Simulation summary

Within r²SCAN ΔSCF on r²SCAN+rVV10 geometries, a Ti atom (in Cl3Ti; bonded to 3 Cl, and to 2 Ge of the surface) of the adsorbed product of the step TiCl4 → TiCl3* + Cl* on bare Ge(100) p(2×2) surface with tilted dimers (at a coverage of 0.78/nm²) (remark: not checked against measurements; the product may have lower forms; less sure for a transition metal in a compound) is found to have an initial-state part of the Ti 2p3/2 shift (relative to Ti bonded to 4 Cl in gaseous TiCl4) of -1.05 eV.